First-principles data

## C36H30N4 [P-1]
r²SCAN+rVV10 results
mean electron mass: 5.70 electron masses

## titanium sulfide Ti2S3 [P21/m]
r2SCAN meta-GGA results
mean Bader charge (Ti): 1.68 e
mean Bader charge (S): -1.12 e

## ordered Sr0.75Ca0.25TiO3 [C2]
r2SCAN meta-GGA results
nearest neighbours (Ti–O): 1.91 Å
nearest neighbours (Ca–O): 2.46 Å
nearest neighbours (Sr–O): 2.50 Å

## MgH2F4 [Fddd]
r2SCAN meta-GGA results
electron mass (along a): 0.50 m_e
electron mass (along b): 0.52 m_e
electron mass (along c): 0.57 m_e